First-principles data

monoclinic ZrO2 (P21/c), -2% uniaxial strain along [001]; LDA; energy relative to the unstrained cell: 2.497 meV/atom; uniaxial stress, positive in tension: -3.068 GPa
ordered Zr₀.₅Ti₀.₅Br₁.₅Cl₁.₅ (P31m, trigonal); r2SCAN+rVV10; density of states within about 0.2 eV of the Fermi level: 0.385 states/eV per atom; spin polarisation near the Fermi level: 79.15 %; largest spin moment on one atom: 0.479 μB